r2SCAN+rVV10 predicts that monoclinic C22H18Cl4O4 (space group No. 12) has a calculated min. direct gap of 0.41 eV.

r2SCAN+rVV10 shifted to the HSE06 gap gives tetragonal K2PtBr4 (potassium tetrabromoplatinate) (space group No. 123) a zero-frequency electronic refractive index of 1.83, an ε∞ of 3.33, a RI at 589 nm of 1.87, an optical birefringence (λ → ∞) of 0.216, an optical anisotropy Δn (589 nm) of 0.246 and an Abbe number of 24.

r2SCAN+rVV10 gives monoclinic CaSn2GeTe4 (space group No. 10) a calculated VBM–CBM gap of 0.30 eV.

r²SCAN predicts that orthorhombic Zr7Co2Au2 (space group No. 44) has a width of the hyperbolic frequency range of 0.00 eV and an average imaginary part of the interband relative permittivity (800–2500 nm) of 48.

r²SCAN gives monoclinic Ba2ZnSn2 (space group No. 12) a R(450 nm) of 44 %, a R(550 nm) of 46 %, a R(633 nm) of 45 % and a R(650 nm) of 45 %.

r²SCAN predicts that orthorhombic Ca2Ni2Rh3B4 (space group No. 69) has a Ni NQCC (absolute value) of 9.04 MHz, a highest Ni NQR frequency of 4.52 MHz, a zz component of the B electric-field-gradient tensor in its principal axis system of 0.86 ×10²¹ V/m², a boron electric field gradient (EFG) asymmetry parameter of 0.70, a B NQCC (absolute value) of 0.843 MHz and a highest B NQR frequency of 0.454 MHz.

r2SCAN+rVV10 gives orthorhombic ZrI2Br (space group No. 63) a bulk modulus B of 12.8 GPa.

r2SCAN+rVV10 gives monoclinic Mn2V3Te8 (space group No. 12) an enthalpy of formation of -0.45 eV per atom.

r²SCAN gives orthorhombic BiCrO4 (space group No. 70) a site-averaged Cr spin moment (incl. induced contributions) of 1 μB.

r²SCAN gives orthorhombic La2Rh (space group No. 63) a real part of the relative permittivity at 633 nm of -4.7 and an ε″(633 nm) of 15.

r²SCAN gives orthorhombic PbYCuS3 (space group No. 62) an average Bader charge of Pb of 1.17 e, an average Bader charge of Y of 2.00 e, an average Bader charge of Cu of 0.41 e and an average Bader charge of S of -1.19 e.

r²SCAN gives tetragonal YIr2Ga2 (space group No. 139) an Im ε_inter at ħω = 3 eV of 15 and an Im ε_inter at ħω = 5 eV of 7.1.